Simulation summary

With ωB97X-D3(BJ), we obtain for the gas-phase abstraction Ru(Me-amd)2(CO)2 + H → Ru(CH3NC(CH2)NCH3)(Me-amd)(CO)2 + H2 (Me-amd: N,N'-dimethylacetamidinate) a bond length r(C–H) (reactant 1, reacting bond) of 1.10 Å, a C–H Mayer bond order in the first reactant (reacting bond) of 0.95, a Ru partial charge in the first reactant (Hirshfeld scheme) of 0.42 e and a net atomic charge on the first reactant's reaction-site C from Hirshfeld population analysis of -0.10 e.

With ωB97X-D3(BJ), we obtain for the reactant complex of the gas-phase abstraction Ni(tmeda)Cl2 + CH3 → Ni(CH3N(CH3)CH2CHN(CH3)CH3)Cl2 + CH4 (doublet; tmeda: tetramethylethylenediamine) (remark: spin-contaminated) a C-H bond length (bond that breaks during the reaction) of 1.11 Å, a Mayer bond order of the reaction's scissile C–H bond of 0.91, a r_C–H (bond formed during the reaction) of 2.76 Å and a MBO(C–H) for the bond formed during the reaction of 0.00.

With ωB97X-D3(BJ), we obtain for the transition state of the gas-phase abstraction Pt(acac)2 + H → Pt(CH3C(O)CHC(CH2)O)(acac) + H2 (doublet path; acac: acetylacetonate) a C-H distance (breaking bond) of 1.32 Å, a Mayer bond order of the breaking C–H bond of 0.51, a r_H–H (bond being formed) of 0.97 Å and a MBO of the forming H–H bond of 0.48.

Calculations on the reactant complex of the gas-phase abstraction Ru(C2H5)Cp(CO)2 + NH2 → Ru(C2H4)Cp(CO)2 + NH3 (doublet) with ωB97X-D3(BJ) yield a C-H bond length (bond that breaks during the reaction) of 1.10 Å, a Mayer bond order of the reaction's scissile C–H bond of 0.97, a r_N–H (bond formed during the reaction) of 3.03 Å and a MBO(N–H) for the bond formed during the reaction of 0.00.

With ωB97X-D3(BJ), we obtain for gaseous CH3⁻ (singlet, anion of: methyl radical) a C–H distance (center to ligand) of 1.104 Å and a θ_H-C-H of 108 °.

Calculations on the reactant complex of the gas-phase abstraction Al(CH3CH(CH3)O)(CH3)2 + CH3 → Al(CH3CH(CH3)O)(CH2)(CH3) + CH4 (doublet) with ωB97X-D3(BJ) yield a C-H bond length (bond that breaks during the reaction) of 1.10 Å, a Mayer bond order of the reaction's scissile C–H bond of 0.93, a r_C–H (bond formed during the reaction) of 3.38 Å and a MBO(C–H) for the bond formed during the reaction of 0.00.

Calculations on the transition state of the gas-phase abstraction Ir(acac)(cod) + H → Ir(cyclo[CH2CH2CHCHCH2CHCHCH])(acac) + H2 (doublet path; acac: acetylacetonate, cod: 1,5-cyclooctadiene) with ωB97X-D3(BJ) yield a C-H distance (breaking bond) of 1.30 Å, a Mayer bond order of the breaking C–H bond of 0.54, a r_H–H (bond being formed) of 1.00 Å and a MBO of the forming H–H bond of 0.43.

With ωB97X-D3(BJ), we obtain for the product complex of the gas-phase reaction Si(CH3)3(NHSi(CH3)3) + Si(O)(OSiH3)3 → Si(CH2)(CH3)2(NHSi(CH3)3) + Si(OH)(OSiH3)3 (doublet; second reactant: a molecular model of a non-bridging oxygen, which is an Si-O radical; surface modeled: silica) a C-H bond length (bond that breaks during the reaction) of 3.26 Å, a Mayer bond order of the reaction's scissile C–H bond of 0.00, a r_O–H (bond formed during the reaction) of 0.98 Å and a MBO(O–H) for the bond formed during the reaction of 0.87.

Calculations on the gas-phase abstraction Ru(PhEt)(chd) + H → Ru(cyclo[CH2CHCHCHCHCH])(PhEt) + H2 (PhEt: ethylbenzene, chd: 1,3-cyclohexadiene) with ωB97X-D3(BJ) yield a bond length r(C–H) (reactant 1, reacting bond) of 1.11 Å, a C–H Mayer bond order in the first reactant (reacting bond) of 0.94, a Ru partial charge in the first reactant (Hirshfeld scheme) of 0.32 e and a net atomic charge on the first reactant's reaction-site C from Hirshfeld population analysis of -0.08 e.

Calculations on the reactant complex of the gas-phase abstraction Ir(EtCp)(cod) + CH3 → Ir(cyclo[C(CH2CH2)CHCHCHCH])(cod) + CH4 (doublet; cod: 1,5-cyclooctadiene) with ωB97X-D3(BJ) yield a C-H bond length (bond that breaks during the reaction) of 1.10 Å, a Mayer bond order of the reaction's scissile C–H bond of 0.97, a r_C–H (bond formed during the reaction) of 5.72 Å and a MBO(C–H) for the bond formed during the reaction of 0.00.

Calculations on TS(Ru(CO)$_4$ + CH$_4$ → RuH(CH$_3$)(CO)$_4$, gas-phase oxidative addition) (singlet path) with ωB97X-D3(BJ) yield a C-H distance (breaking bond) of 1.49 Å, a Mayer bond order of the breaking C–H bond of 0.35, a Ru-C distance (forming bond) of 2.30 Å, a Mayer bond order of the incipient Ru···C bond of 0.59, a Ru-H distance (forming bond) of 1.64 Å and a Mayer bond order of the incipient Ru···H bond of 0.64.

With ωB97X-D3(BJ), we obtain for the gas-phase abstraction Pt(CH3)2(CO)2 + H → Pt(CH2)(CH3)(CO)2 + H2 a bond length r(C–H) (reactant 1, reacting bond) of 1.10 Å, a C–H Mayer bond order in the first reactant (reacting bond) of 0.95, a Pt partial charge in the first reactant (Hirshfeld scheme) of 0.27 e and a net atomic charge on the first reactant's reaction-site C from Hirshfeld population analysis of -0.26 e.